At the HSE12s level, the (101) LaAuO surface (space group P4/nmm) (3.5 Å thick film) shows a calculated smallest direct gap of 2.099 eV.

According to HSE06+D3(BJ), O_Cl (site 3 of 3) in AtCl3 (space group Cmc2_1) (on 1 of 24 sublattice sites) (remark: doubtful) has a calculated widest gap near the Fermi level of 1.127 eV.

At the DFT-PBEsol level, the (001) orthorhombic SrNbO3 surface (11.3 Å thick film) shows a work function of 2.84 eV.

According to DFT-HSE06, a thin (110)-oriented layer of MgLaNiAl (thickness ≈ 8 Å, indices referred to the ordered cell, Tl substituted for the outermost Al) has a calculated band gap of 0.00 eV.